DFT results

chalcopyrite CuBSe2 in I-42d, Bi substituting for Cu, 1 in 10 by r²SCAN+D3(BJ)-ATM → energy of substitution 4.4 eV
scheelite-type CaMoO4 in I41/a, V substituting for Ca, 1 in 8 by optB88-vdW (remark: doubtful: it includes the strain energy of another functional's geometry) → energy of substitution 4.7 eV